DFT results

HSE predicts that Na₃Br₂Cl (space group Immm) has a calculated bandgap of 5.66 eV.
r²SCAN predicts that K₆U₅O₂₃As₂ (space group P2₁/c) has a n(As 4s) per atom summed over filled states of 0.5, an occupied As 4s band center relative to the valence band maximum of -8.45 eV, a n(As 4p) per atom summed over filled states of 1.2, an occupied As 4p band center relative to the valence band maximum of -4.91 eV, a n(O 2p) per atom summed over filled states of 4.6 and an occupied O 2p band center relative to the valence band maximum of -2.41 eV.